First-principles data

At the MACE-MPA-0 (machine-learned potential) level, tetragonal Ca$_{4}$AsPO (P4/mmm) (2/2 superlattice) shows a bulk modulus B of 58 GPa.

At the PBE+D3(BJ) level, Janus SnSSe shows a bulk modulus B of 35 GPa.

At the GFN1-xTB (tight binding) level, hexagonal WS$_{2}$ (tungsten disulphide) (P6$_{3}$/mmc) shows a bulk modulus B of 63 GPa. When it is measured, the bulk modulus is 61 GPa.

At the SevenNet-0 (machine-learned potential) level, tetragonal sodium silver telluride (NaAgTe) (P4/nmm) shows a bulk modulus B of 24 GPa.

At the PET-OMat-S (machine-learned potential) level, monoclinic Nb-W-Ir-Pt compound Nb$_{2}$W$_{4}$IrPt (Pm) shows a bulk modulus B of 261 GPa.

According to SevenNet-0 (machine-learned potential), ZrSnSi4C2Ge4 (Pmm2) (1 + 1 superlattice) has a bulk modulus B of 88 GPa.

According to PET-OMAD-S (machine-learned potential), monoclinic SnPbCSi (Pm) (2/2 superlattice) has a bulk modulus B of 71 GPa.

At the MACE-MPA-0 (machine-learned potential) level, Sc2AlGaO6 (R3) shows a bulk modulus B of 175 GPa.

According to PET-OMat-S (machine-learned potential), trigonal europium strontium gold arsenide (EuSrAu$_{2}$As$_{2}$) (P$\bar{3}$m1) has a bulk modulus B of 57 GPa.

At the MACE-MPA-0 (machine-learned potential) level, monoclinic K$_{4}$Cl$_{2}$IBr (P2/c) (2/2 superlattice) shows a bulk modulus B of 15 GPa.

According to rigid-ion Morse (force field), SrCaCo2O4 (P4/mmm) (1 + 1 superlattice) (remark: doubtful: it relaxed to a cell whose proportions differ from the given one's by over 8%) has a bulk modulus B of 100 GPa.

According to EAM (force field), trigonal Fe-Co-Ni-Pd compound Fe$_{2}$Co$_{2}$NiPd (P3m1) (1/1 superlattice) has a bulk modulus B of 153 GPa.

At the GFN1-xTB (tight binding) level, tetragonal Ga$_{2}$AsP (P$\bar{4}$m2) (2/2 superlattice) shows a bulk modulus B of 63 GPa.

According to MACE-MPA-0 (machine-learned potential), Cd2MgZnO4 (P-4m2) (1 + 1 superlattice) has a bulk modulus B of 102 GPa.

At the PET-OMat-S (machine-learned potential) level, half-Heusler ZrNiGe (F-43m) shows a bulk modulus B of 139 GPa.

According to DFT (PBEsol), tetragonal Ag-Pb compound AgPb (P4/nmm) (2/2 superlattice) has a bulk modulus B of 59 GPa.

At the DFT (PBE) level, orthorhombic AlInGaP$_{2}$As (Pmm2) (1/1 superlattice) shows a bulk modulus B of 67 GPa.

At the PET-OMat-S (machine-learned potential) level, Ga3SbPAs (Pmm2) (1 + 1 superlattice) shows a bulk modulus B of 57 GPa.

According to MACE-MPA-0 (machine-learned potential), TaNbCN (Pmm2) (1 + 1 superlattice) has a bulk modulus B of 300 GPa.

At the DFT (PBEsol) level, Zr2NiPtGe2 (P-4m2) (1 + 1 superlattice) shows a bulk modulus B of 154 GPa.

According to r2SCAN meta-GGA, trigonal K$_{2}$SnGeSb$_{2}$ (P3m1) (1/1 superlattice) has a bulk modulus B of 26 GPa.

According to PET-OMat-S+D3(BJ) (machine-learned potential), hexagonal Al$_{2}$B$_{2}$N$_{2}$AsP (P$\bar{6}$m2) (1/1 superlattice) has a bulk modulus B of 87 GPa.

According to DFT-LDA, tetragonal WGe$_{2}$ (tungsten digermanide) (I4/mmm) has a bulk modulus B of 200 GPa.

According to SevenNet-0+D3(BJ) (machine-learned potential), monoclinic calcium cadmium chloride (CaCdCl$_{4}$) (C2/m) has a bulk modulus B of 21 GPa.

According to SevenNet-0 (machine-learned potential), rhombohedral Zr-Nb-Hg compound Zr$_{3}$Nb$_{3}$Hg$_{2}$ (R32) (1/1 superlattice) has a bulk modulus B of 107 GPa.

At the PET-OMat-S (machine-learned potential) level, monoclinic CoNiGeSi (Pm) (1/1 superlattice) shows a bulk modulus B of 160 GPa.

According to PET-MAD-S 1.6+D3(BJ) (machine-learned potential), orthorhombic Ti$_{2}$PdPtGeSi (Pmm2) (1/1 superlattice) has a bulk modulus B of 155 GPa.

According to EAM (force field), rhombohedral Pt-Ag compound PtAg$_{4}$ (R$\bar{3}$m) has a bulk modulus B of 122 GPa.

According to MACE-MPA-0+D3(BJ) (machine-learned potential), rhombohedral sodium lithium tantalum oxide (NaLiTa$_{2}$O$_{6}$) (R3) has a bulk modulus B of 124 GPa.

According to WC, cubic gallium(III) phosphide has a bulk modulus B of 85 GPa. As measured, it has a bulk modulus of 88.7 GPa (zincblende).

According to SevenNet-l3i5 (machine-learned potential), Zn₄TeSeS₂ (Pm) (2 + 2 superlattice) has a bulk modulus B of 57 GPa.

At the DFT (PBE) level, zinc-blende GaAs (F-43m) shows a bulk modulus B of 61 GPa. In experiments on it, the bulk modulus is 76 GPa (polycrystal, 298 K).